Computed values

Bi2InS4I [C2/m, monoclinic] by DFT-PBEsol => formation energy -0.52 eV per atom
Ru5Pt7 [Cm, monoclinic], nickel replacing platinum (NiPt) (site 1 of 7), 1 in 21 by vdW-DF2 => electronic DOS in a window of about ±0.4 eV centered on the Fermi energy 1.092 states/eV per atom
HfFe5 [F-43m, cubic] by DFT (r2SCAN) => magnetic moment per atom 1.95 μ_B/atom
Zr4GeC2As [P-6m2, hexagonal] by PET-OMat-S (machine-learned potential) => lowest ω_opt(Γ) (< 0 if imaginary) 86.84 cm-1
LaCN2F (110) [P2_1/m, monoclinic], 12.6 Å film by DFT-PBEsol => specific surface energy 0.51 J/m2
L12 TaCo3 [Pm-3m, cubic], gallium replacing tantalum (GaTa), 1 in 8 by hybrid DFT (HSE06) (remark: doubtful: it includes the strain energy of another functional's geometry) => substitution energy 0.85 eV
Mg2RuIn [P6_3/mmc, hexagonal] by DFT-PBEsol => lowest ω_opt(Γ) (< 0 if imaginary) 66.75 cm-1
K2LiAlP2 [Ibam, orthorhombic] by WC => volume 22.7 A^3/atom